Calculated properties

amorphous GaZnO_x (Ga/Zn = 1/1), O atom (bonded to 1 Ga and 3 Zn; 2.95 Å from the defect) at interstitial H (charge -1; as H on metal; nearest metals Zn at 1.6 Å, Zn at 1.9 Å, Ga at 2.2 Å, Ga at 3.0 Å and Ga at 3.1 Å) by LAK on r2SCAN geometries (remark: such values missed their lab check; a learned potential made the glass; usually not the lowest form at this charge) => ¹⁷O quadrupole coupling C_Q (eQV_zz/h) -3.51 MHz